CuAlCl4 (space group P-42c) by DFT-HSE06 -> magnetic moment 0.0 μB per atom
Co₃Ni₂Ge₃B (space group P6₃/mcm, hexagonal), no spin by DFT-r2SCAN -> density 8.78 g cm⁻³, E_coh 4.63 eV/atom, electronic density of states at the Fermi level N(E_F) 0.551 per eV per atom
magnesium platinum thallium antimonide (MgPt₃TlSb) (space group P6₃/mmc, hexagonal), (0001) surface plane by DFT-r2SCAN -> ΔE_ads of undissociated H₂O at the r²SCAN level -0.91 eV
scandium silicide (Sc₅Si₄) (space group Pnma, orthorhombic) by DFT-r2SCAN -> G 58 GPa, Young's modulus of elasticity 143 GPa
Ca₉Ir intermetallic (space group P3̄m1, trigonal), element: Ir by DFT-r2SCAN -> specific surface energy of the easiest face in its most favourable termination 0.39 J m-2, work function Φ for the most stable facet and termination 2.97 eV, Ir fraction of the lowest-energy surface in top view 0.00 %
titanium tin nitride (Ti₂SnN) (space group Cmcm, orthorhombic) by DFT-r2SCAN -> density 5.86 g cm⁻³, energy above the lowest-energy combination of other phases 104 meV per atom, E_coh 5.42 eV/atom, electronic density of states at the Fermi level N(E_F) 0.70 per eV per atom
Fe₄GaBi intermetallic (space group P6̄2m, hexagonal) by DFT-r2SCAN -> maximum atomic magnetic moment μ_max 2.73 Bohr magnetons, saturation magnetization 1.20 T, magnitude of the spin polarization at the Fermi level 45 %
TaSiSe (space group P4/nmm, tetragonal) by r²SCAN+rVV10 -> G 41 GPa, Young's modulus of elasticity 102 GPa
Mn2As (space group R-3m) by DFT-r2SCAN -> density 6.27 g cm⁻³, energy above the lowest-energy combination of other phases 97 meV per atom, E_coh 3.38 eV/atom, electronic density of states at the Fermi level N(E_F) 0.48 per eV per atom
HfGaAlSi (space group I-4m2) by DFT-r2SCAN -> formation energy -0.4 eV/atom
hafnium copper silicide (HfCu₂Si₂) (space group I4/mmm, tetragonal) by DFT-r2SCAN -> atomic volume 14 Å³ per atom
ScMg₂Ni intermetallic (space group Cmcm, orthorhombic) by DFT-r2SCAN -> G 28 GPa, Young's modulus of elasticity 72 GPa
SrScRh₃Sn₂ intermetallic (space group P4/nmm, tetragonal) by r²SCAN+rVV10 -> weighted surface energy γ̄ (Wulff shape) 0.85 J m-2, dominant facet family's share of the equilibrium crystal shape (ECS) area 57 %, flatness of the Wulff polyhedron 2.78, elongation ratio of the Wulff shape 1, Wadell sphericity of the Wulff polyhedron 0.76, energy of formation of a 5 nm nanocrystal -0.691 eV/atom
Mg2Cu3Ge (space group P63/mmc), (10-12) surface by DFT-r2SCAN -> surface energy 1.2 J m-2
As₆S₅ (space group P1, triclinic), no spin by r²SCAN+rVV10 -> calculated direct gap E_g^dir 1.79 eV
OsTeS (space group P2₁3, cubic) by DFT-r2SCAN -> atomic volume 19 Å³ per atom
Li2Be7Nb2O11 (space group R3m) by DFT-r2SCAN -> formation energy -2.8 eV/atom
lanthanum ruthenium silicide (LaRuSi₃) (space group I4mm, tetragonal) by DFT-r2SCAN -> formation energy -0.7 eV/atom
Ag2In2SiS6 (space group Cc) by an optimally tuned hybrid with spin-orbit coupling -> calculated band gap 2.5 eV [measured: band gap 2.41 eV (monoclinic)]
ordered FeGa₀.₂₅Al₀.₇₅ (space group Cmmm, orthorhombic) by DFT-r2SCAN -> maximum atomic magnetic moment μ_max 2.51 Bohr magnetons, saturation magnetization 0.00 T, magnitude of the spin polarization at the Fermi level 0.00 %
K₁₆Mg₁₅AlTe₁₆SCl₁₅ (space group P1, triclinic) by r²SCAN+rVV10 -> formation energy -1.6 eV/atom
ordered Mg₀.₄Cd₀.₂Zn₀.₄S (space group Pm, monoclinic) by DFT-HSE06 -> calculated band gap 3.2 eV
magnesium zinc chloride (MgZn₂Cl₆) (space group I2₁2₁2₁, orthorhombic), (011) surface plane by r²SCAN+rVV10 -> surface energy 0.4 J m-2
MgSe (space group Pm-3n) by the study of doping limits (r²SCAN, against HSE06's band edges) -> p-type Fermi level limit above E_v -0.35 eV